Simulation summary

monoclinic Sc5Al2P7 (space group C2/m), under biaxial strain of -2% in the (010) plane / PET-OMAD-S (machine-learned potential) / average volume per atom: 17.0 A^3/atom
white tin (Sn), under biaxial strain of -2% in the (001) plane / PET-MAD-S 1.6 (machine-learned potential) / ΔE vs. the undeformed cell: 7.389 meV atom⁻¹ / avg. in-plane stress (+ = tension): -2.221 GPa
tetragonal PbCdF4 (space group P4/mmm), +1.5% [110] uniaxial strain / GGA-PBE / electron effective mass: 0.50 m₀
monoclinic ZrTi3O8 (space group C2/m), under biaxial strain of -1% in the (001) plane / rigid-ion Morse (force field) / ΔE vs. the undeformed cell: 2.688 meV atom⁻¹ / avg. in-plane stress (+ = tension): -3.942 GPa
cubic CoTiF6 (space group Fm-3m), under biaxial strain of -3% in the (001) plane / r2SCAN meta-GGA (remark: not the ground state) / mass density: 3.305 g/cm³ / mean NN distance: 1.857 angstrom / shortest bond length from Ti to its first coordination sphere: 1.843 angstrom / longest Ti bond length in the first coordination shell: 1.864 angstrom
monoclinic PNbSb2O10 (space group Pm) / GGA-PBEsol (remark: doubtful) / density of states N(E) averaged over approximately EF ± 0.4 eV: 0.084 states/eV per atom
tetragonal HfSn3S8 (space group P4/mmm), pressurized to 5 GPa / GGA-PBEsol / density of states N(E) averaged over approximately EF ± 0.4 eV: 0.605 states/eV per atom
rhombohedral PbZnSe2 (space group R3m) / GGA-PBEsol / average volume per atom: 29.0 A^3/atom